Calculated properties

| crystal | space group | case | functional | remark | result |
|---|---|---|---|---|---|
| Sc-doped rocksalt AlN with 16.7% of the cation sites substituted | - | zero stress, one Al40Sc8N48 special quasirandom structure (SQS) | HSE06 on r²SCAN+rVV10 geometries | this method missed its lab check | theoretical band gap E_g (counting any defect levels) 3.5 eV |
| the aqueous cleavage of the Hf-O bond of Hf(OH)3-OHf(OH)3 (a cluster model of HfO2) by OH⁻ | - | no further explicit waters, etchant at 1 mol/L, hydrolysis | B3LYP-D4/C-PCM | this method missed its lab check; the metal has fewer neighbors than in many solids, so may react far more easily than its film; the metal may hold too few waters; with so few waters the separated reactants lie too high, so the etchant seems too reactive; ωB97M-V's barriers on metals are below measured ones; forms with a further bridge, which can be much lower, were left out | free energy difference at 25 °C between the two points that fix the ωB97M-V barrier (upper minus lower) 88.9 kJ mol⁻¹ |
| Mo | Im-3m | solute element Mn at the (110)-oriented free surface, stepped (5 4 -1) surface without reconstruction, 11.5 Å terraces, steps parallel to [1-11], one first-layer Mo at the terrace center replaced by Mn for every 8.1 Å of step | r²SCAN+rVV10 on rescaled PBEsol geometries | relaxed with another moment than this method's | Mn magnetic moment 3.6 μ_B |
| interstitial B solute at the [001] Σ5 (310) symmetric tilt grain boundary in C1 CoSi2 | - | energetically preferred site, 0.89 nm² of boundary area per solute atom | DFT (r2SCAN) | - | d_min(B-Si) at the B solute 2.04 Å; d_min(B-Co) at the B solute 2.11 Å; Bader charge of solute B -1.61 e; Voronoi polyhedral volume of the B solute atom 10.2 Å3 |